{"compound": "clean (110) surface of NiAl", "system": "I atom (bonded to Ti, and to Ni of the surface; one of 2 alike) of intact adsorbed TiI4, coverage 1.08 per nm²", "method": "r2SCAN+rVV10", "remark": "at best metastable, as a reacted form is lower", "I-Ti bond distance [Å]": 2.81, "distance from adsorbate I to the bonded surface Ni atom [Å]": 2.74, "vertical distance above the highest heavy atom of the adsorbate-free surface [Å]": 2.5}